[DFT (PBEsol)] stishovite (SiO2) in No. 136, neutral vacancy on the O sublattice (V_{O}), silicon-rich, 24 atoms/cell: E_f = 2.33 eV
[SevenNet-l3i5+D3(BJ) (machine-learned potential)] triclinic BiSbSeTe2 in No. 1, neutral vacancy on the Sb sublattice (V_{Sb}) (next to 4 Se and 2 Te), 30-atom cell, μi = μi(pure element): E_f = 1.16 eV
[r2SCAN meta-GGA] rhombohedral LaY in No. 160, neutral interstitial C atom (C_{i}), yttrium-rich, 24 atoms/cell: E_f = -0.75 eV
[DFT (PBEsol)] monoclinic Rb2MnTe2 in No. 15, neutral vacancy on the Rb sublattice (V_{Rb}), 30-atom cell, μi = μi(pure element): E_f = 2.17 eV
[MACE-MPA-0 (machine-learned potential)] rhombohedral MgZn2O3 in No. 146, neutral vacancy on the Mg sublattice (V_{Mg}) (site 1 of 2), 24-atom cell, μi = μi(pure element): E_f = 7.32 eV
[vdW-DF] Nb3W2C2N3 in P3m1, neutral C vacancy (site 1 of 2), 40-atom cell, from the pure elements (remark: doubtful: it includes the strain energy of another functional's geometry): E_f = 3.06 eV
[DFT (PBE)] beta-Li3N, neutral antisite Li on the N sublattice (Li_{N}), lithium-rich, 24 atoms/cell (remark: doubtful: it includes the strain energy of another functional's geometry): E_f = 5.26 eV
[DFT (PBE)] hexagonal ordered NiAs0.5Sb0.5 in No. 187, neutral vacancy on the Ni sublattice (V_{Ni}), 32-atom cell, μi = μi(pure element): E_f = 0.56 eV
[PET-OMat-S (machine-learned potential)] cubic NaSbO3 in No. 227, neutral Sb self-interstitial (Sb_{i}), 40-atom cell, μi = μi(pure element): E_f = 2.68 eV
[PW91] cubic ordered In0.75Ga0.25P in No. 215, neutral antisite In on the Ga sublattice (In_{Ga}), 32-atom cell, μi = μi(pure element) (remark: doubtful: it includes the strain energy of another functional's geometry): E_f = 0.48 eV
[PET-MAD-S 1.6 (machine-learned potential)] monoclinic Cu3Se2 in No. 8, neutral antisite Cu on the Se sublattice (Cu_{Se}), copper-rich, 30 atoms/cell: E_f = 1.67 eV
[DFT (PBE)] orthorhombic InGaPAs in No. 21, neutral antisite P on the As sublattice (P_{As}), (110) biaxial strain ε = -2.4% (indexed on the ordered crystal's axes), 32 atoms per cell, elemental reference states: E_f = -0.14 eV
[DFT (PBEsol)] B13C2 in R-3m, neutral B vacancy (next to 2 C), 30-atom cell, C-rich (remark: doubtful: it includes the strain energy of another functional's geometry): E_f = 0.92 eV
[MACE-MPA-0+D3(BJ) (machine-learned potential)] HfZrO3Te, neutral O vacancy (site 3 of 3) in a sheet, 24-atom cell, from the pure elements: E_f = 7.10 eV
[DFT (PBE)] tetragonal ordered Sn0.5Ge0.5Te in No. 123, neutral vacancy on the Sn sublattice (V_{Sn}), 32-atom cell, μi = μi(pure element) (remark: doubtful: it includes the strain energy of another functional's geometry): E_f = 0.26 eV
[DFT (PBE)] SiSn in Ama2, neutral Sn vacancy (next to 2 Si and 2 Sn), 48-atom cell, Sn-rich (remark: doubtful: it includes the strain energy of another functional's geometry): E_f = 0.34 eV